DFT results

Task: estimate the BEEF-vdW result for intermetallic Y2Ni2In [Immm, orthorhombic].
Answer: formation enthalpy -0.49 eV per atom

Q: What does PET-OMat-S (machine-learned potential) give for VSe [Pnma]?
A: The formation enthalpy is -0.54 eV per atom.